Simulation summary

Compound	Symmetry	Method	Energy of mixing from Ag2SnTiTe4 and Au2SnTiTe4 in the Fmm2 structure [meV/atom]
monoclinic TiSnAuAgTe4	C2, No. 5	DFT-r2SCAN	0.978